A surface Ta atom (bonded to H and 10 Ta, and to C of the adsorbate; level with the adsorbate-free surface's top heavy atom; one of 3 alike) beside the adsorbed product of the step AlMe2* → AlMe* + Me* (earlier: AlMe3 monomer dissociates at its bond to Me) on pristine tantalum (110) substrate (coverage 0.81 per nm²) was studied in RPBE ΔSCF on r²SCAN+rVV10 geometries (remark: its lab check passed, but had no case like this; the product may have lower forms), where its EB(Ta 4f7/2) (EF = 0, calibrated to one experimental line) equals 22.00 eV and its Ta 4f7/2 binding energy shift relative to the substrate peak equals 0.44 eV.